Computed values

According to DFT (r2SCAN), ScZnRhO4 (space group Imma) (+1.5% biaxial strain in the (100) plane) has a lattice parameter along the a axis of 6.045 Å, a b lattice parameter of 6.248 Å, a unit-cell edge length c of 8.532 Å, a ρ of 5.714 g cm⁻³, an average nearest-neighbour interatomic distance of 2.013 Å and a shortest Rh–neighbor distance in the first coordination shell of 2.076 Å.
According to HSE06+D3, Sc4Se3Te3 (space group #8) has a calculated minimum direct band gap of 1.073 eV.
At the WC level, ScSbSe (space group #129) (remark: doubtful: it includes the strain energy of another functional's geometry) shows a formation energy from the elements of -1.1 eV per atom.
According to hybrid DFT (HSE06), TiGeSi2O8 (space group Immm) has a calculated minimum direct band gap of 3.513 eV.
In experiments on unstrained PtCu3 (ordered L1_2, Pm-3m), the band gap is 0 eV (metallic, no gap). At the DFT (r2SCAN) level, Cu3Au-type PtCu3 (uniaxial [110] strain of +2%) shows a calculated energy band gap of 0.0 eV.
According to hybrid DFT (HSE06), Ba2Au intermetallic (space group #164) (sheared by +3% between the [11-20] and [0001] axes) has a density of states within about 0.2 eV of the Fermi energy of 0.695 states/eV per atom, an average electron speed at the Fermi level of 4.905 10⁵ m/s, an E_strain of 0.608 meV/atom and a shear stress of 0.125 GPa.
According to PET-OMAD-S (machine-learned potential), NbMo intermetallic (space group #65) has a V/N of 16 A^3/atom.
According to DFT (r2SCAN), W5Ti3 intermetallic (space group #6) has a formation energy from the elements of 0.1 eV per atom.
At the hybrid DFT (HSE06) level, Pt4Au (space group R-3m) shows a calculated energy band gap of 0.0 eV.
At the DFT (PBEsol) level, aluminum niobate (space group #216) shows a V/N of 24 A^3/atom.
At the rev-vdW-DF2 level, Ti2MoWS2Te6 (space group #8) (remark: doubtful: it includes the strain energy of another functional's geometry) shows a formation energy from the elements of -0.6 eV per atom.
Measurements on unstrained GaSb (sphalerite, F-43m) find a band gap of 0.72 eV (at Γ). According to DFT (LDA), cubic gallium antimonide (+3% biaxial strain parallel to (110)) has a calculated energy band gap of 0.0 eV.
At the PET-MAD-S 1.6 (machine-learned potential) level, SrPt4Ag intermetallic (space group #216) shows a lowest optical-branch frequency at the BZ center (negative for an imaginary mode) of 66.09 cm⁻¹.
According to DFT (PBEsol), BaCuZnIn intermetallic (space group #160) has a formation energy from the elements of -0.2 eV per atom.
According to HISS+SOC, sodium azide (space group #140) has a calculated energy band gap of 5.5 eV.
According to DFT (PBEsol), BaTiN2 (barium titanium nitride) (space group #129) (remark: doubtful) has an effective mass of electrons of 0.22 m0.